Simulation summary

formula  space group  case  method  mean NN distance [Å]  shortest Au–X distance (X in the first shell) [Å]  longest Au bond length in the first coordination shell [Å]
Zr3CuAu2Ga3Sn3  P-1  -3% biaxial strain in the (010) plane, other dimensions held  r²SCAN  2.804  2.820  3.042